DFT results

Crystal; Symmetry; System; Functional; Remark; Result
CoSe; -; nanosheet, 2L, parallel orientation, Se eclipsing Se; PBEsol+DMFT; -; "largest lasting moment of a d shell in the paramagnet 0.327 μB; largest instantaneous moment of a d shell 1.522 μB; mass enhancement of the quasiparticles 1.601"
Ti4SnSb; P-3m1; periodic 2/2 multilayer; DFT (PBEsol); -; density of states within about 0.4 eV of the Fermi level 1.039 states/eV per atom
rock-salt HgS; Fm-3m; -; MS-B86bl; -; density of states within about 0.4 eV of the Fermi level 0.414 states/eV per atom
VMnCr; Cmme; periodic 2/2 multilayer; r2SCAN meta-GGA; -; volume 11.6 Å³/atom
LaSc3As2P2; Cmmm; periodic 1/1 multilayer; r2SCAN meta-GGA; -; formation energy -1.62 eV/atom
ScInTeSe; Pm; 2 + 2 superlattice; r2SCAN meta-GGA; -; formation energy -1.15 eV/atom
AlGaSe2Te; R3m; -; rev-vdW-DF2; doubtful; calculated band gap 0.00 eV
HfCu; P4/nmm; -; rSCAN; -; formation energy -0.16 eV/atom